1. the reaction C6H6* + O* → cyclo[CCHCHCHCHCH]* + OH* on Ru(10-15): rev-vdW-DF2 (remark: this method missed its lab check) activation barrier with respect to the separately adsorbed reactants 1.42 eV
2. the reaction N(CH3)2* + CH3OH* → HN(CH3)2* + CH3O* on Mo(111): rev-vdW-DF2 (remark: this method missed its lab check) activation barrier with respect to the separately adsorbed reactants 0.28 eV
3. reaction W(OH)* + H* → W* + H₂O* on W(110): RPBE//rev-vdW-DF2 (remark: the saddle is only one stage's, and another may be higher; DFT didn't follow the whole path) activation barrier with respect to the separately adsorbed reactants 1.84 eV
4. reaction AlH₃Cl* + TiCl₃* → TiHCl₃* + AlH₂Cl* on the Al-terminated Al₃Ti(110) surface: optB88-vdW//rev-vdW-DF2 (remark: the same calculation in rev-vdW-DF2 missed its lab check; the saddle is only one stage's, and another may be higher; DFT didn't follow the whole path) activation barrier with respect to the separately adsorbed reactants 0.52 eV
5. Al(CH₃)₂* + ScCl₃* → Al(CH₃)₂Cl* + ScCl₂* step on the (111) surface of Al₃Sc with mixed Al/Sc termination: rev-vdW-DF2 (remark: this method missed its lab check; the saddle is only one stage's, and another may be higher; DFT didn't follow the whole path) activation barrier with respect to the separately adsorbed reactants 1.07 eV
6. conversion of Si₃H₈* and Br* to SiH₃SiH₂SiH₂* and HBr* on the Si-terminated (210) facet of TiSi (unit cell with b < c < a): rev-vdW-DF2 (remark: this method missed its lab check; an adsorbate has partly split; a lower path, on which other bonds change too, may exist) activation barrier with respect to the separately adsorbed reactants 1.53 eV
7. adsorbed SiH₄ + adsorbed F → adsorbed SiH₃ + adsorbed HF on Si-terminated Mo₃Si(110): optB88-vdW//rev-vdW-DF2 (remark: the same calculation in rev-vdW-DF2 missed its lab check) activation barrier with respect to the separately adsorbed reactants 1.72 eV
8. reaction CH₃OH* + Cl* → CH₃O* + HCl* on Ir(111) precovered with 7.8 Cl per nm², 1.03 nm² cell: rev-vdW-DF2 (remark: this method missed its lab check on clean surfaces' barriers; the layer rearranges into a higher form than its reference, and a lower one may exist; the barrier may be too high, as the path starts above the reactants' lowest state; the search may have missed a lower arrangement of the layer) activation barrier with respect to the separately adsorbed reactants 1.27 eV, reverse reaction barrier with respect to separately adsorbed products 0.26 eV